crystal; theory; remark; thermochemical threshold at 0 K [eV]
gas-phase dissociative ionization e⁻ + ZrCpCl → ZrCp⁺ + Cl + 2 e⁻; PBE0-D3(BJ)//ωB97X-D3(BJ); not checked against measurements; 10.95
the gas-phase dissociative electron attachment e⁻ + SnF2(OH) → SnF(OH) + F⁻; CCSD(T)//ωB97X-D3(BJ); not checked against measurements; -0.66
gas-phase dissociative ionization e⁻ + SnH2(NHMe2) → SnH(NHMe2)⁺ + H + 2 e⁻; B2GP-PLYP-D3(BJ)//ωB97X-D3(BJ); not checked against measurements; 8.52
electron-induced loss of a singly charged bromine cation from gas-phase CoBr(CO) leaving neutral Co(CO) and 2 free electrons; PBE0-D3(BJ)//ωB97X-D3(BJ); not checked against measurements; 15.95
gas-phase dissociative ionization e⁻ + Ti(C5Me5)(OMe)3 → Ti(OMe)3⁺ + C5Me5 + 2 e⁻; B2GP-PLYP-D3(BJ)//ωB97X-D3(BJ); not checked against measurements; 9.71
reaction PS2(g) + e⁻ → PS⁻(g) + S(g); PBE0-D3(BJ)//ωB97X-D3(BJ); not checked against measurements; 1.70
gas-phase dissociative ionization e⁻ + NiCl2(NMe3) → NiCl2⁺ + NMe3 + 2 e⁻; ωB97M-V//ωB97X-D3(BJ); "not checked against measurements; a ground state's spin is unsure; spin-contaminated"; 12.77
the gas-phase dissociative ionization e⁻ + SnCl2(NMe2)2 → SnCl(NMe2)2 + Cl⁺ + 2 e⁻; ωB97M-V//ωB97X-D3(BJ); not checked against measurements; 16.70
OH⁻ formation from gaseous SnCl(OH)3 by electron-induced ion-pair dissociation, leaving SnCl(OH)2⁺; ωB97M-V//ωB97X-D3(BJ); not checked against measurements; 10.26
electron-induced loss of a singly charged oxygen cation from gas-phase SeOF4 leaving neutral SeF4 and 2 free electrons; B2GP-PLYP-D3(BJ)//ωB97X-D3(BJ); not checked against measurements; 15.42
gas-phase ion-pair formation e⁻ + SiCl3(OtBu) → SiCl2(OtBu)⁺ + Cl⁻ + e⁻; B2GP-PLYP-D3(BJ)//ωB97X-D3(BJ); not checked against measurements; 8.11
the gas-phase dissociative electron attachment e⁻ + SnH2(tBu) → SnH2 + tBu⁻; PBE0-D3(BJ)//ωB97X-D3(BJ); not checked against measurements; 1.54